OH-terminated amorphous SiO₂ (4.1 OH nm⁻²), reaction OH* + benzotriazole → C6H4N3* + H2O, 1.45 nm² cell by r2SCAN+rVV10 (remark: this method missed its lab check on barriers; one patch of a glass that a learned potential made; the slab has a lower form) => activation barrier relative to the adsorbed state 1.35 eV, ΔE_TS (vs. separated reactants) -0.09 eV
(2×1)-reconstructed Si(100) carrying one H on every dimer atom, etch step (*Si)2SiF2 + HF(g) → (*Si)SiF3 + *SiH (HF breaking the Si-Si back bond; once the site has reacted with 1 HF), 1.18 nm² cell by ωB97M-V//r2SCAN+rVV10 with a CCSD(T) cluster correction (remark: r2SCAN+rVV10 missed its lab check on barriers) => E_a from the adsorbed state 1.87 eV, apparent activation barrier relative to the separated reactants 1.60 eV, activation barrier in the reverse direction 2.88 eV
H-passivated Si(110), reaction H* + H* → H2(g) (recombinative desorption) at two bonded surface atoms (Ge-H and Ge-H), 1.25 nm² cell by HSE06-D3(BJ)//r2SCAN+rVV10 (remark: r2SCAN+rVV10 missed its lab check on barriers; a higher saddle may lie on the way; other bonds change too; the surface rearranged as it relaxed) => E_a 2.51 eV, reverse activation energy from the adsorbed products 1.07 eV